Calculated properties

Within DFT-PBEsol, In₄CdZnSe₈ (C2) (uniaxially strained by +1% along [001]) is found to have a hole mass (harmonic mean over directions) of 0.234 m_e, an energy relative to the unstrained cell of 0.326 meV/atom and a uniaxial stress, positive in tension of 0.453 GPa.

Li2CuCl3 (P-3m1) (at 3 GPa) was studied in DFT-PBEsol, where its change in volume equals -5.727 %.